Simulation summary

Formula  Case  Functional  Remark  Result
hexagonal GaN  lithium at the gallium position neighboring zinc at the gallium position, charge -1, spin 1, about Cs symmetry, nucleus: N with 3 Ga at 1.95 Å and 1 Li at 2.28 Å, with the most spin  PBEsol on HSE06 geometries  -  ¹⁴N isotropic hyperfine coupling constant 6.67 MHz; ¹⁴N anisotropic hyperfine constant b (A∥ = a + 2b) 10.8 MHz; ¹⁴N quadrupole coupling constant e²qQ/h 1.58 MHz; Voronoi spin population of the atom 0.476 electrons
w-AlN  palladium at the aluminum position, charge -1, spin 1, about Cs symmetry, nucleus: N with 3 Al at 1.81 to 1.85 Å and 1 Pd at 2.14 Å, 2.14 Å from the atom with the most spin, mean of 2 alike  r2SCAN on HSE06 geometries  in a test radical the isotropic part was over 25% off the all-electron value  ¹⁴N isotropic hyperfine coupling constant 5.30 MHz; ¹⁴N anisotropic hyperfine constant b (A∥ = a + 2b) 2.47 MHz
cubic BN  beryllium at the boron position neighboring carbon at the nitrogen position, charge -1, spin 1/2, about C3v symmetry, nucleus: N with 4 B at 1.55 to 1.59 Å, 2.45 Å from the atom with the most spin, mean of 3 alike  r2SCAN on HSE06 geometries  in a test radical the isotropic part was over 25% off the all-electron value  ¹⁴N isotropic hyperfine coupling constant 12.4 MHz; ¹⁴N anisotropic hyperfine constant b (A∥ = a + 2b) 2.96 MHz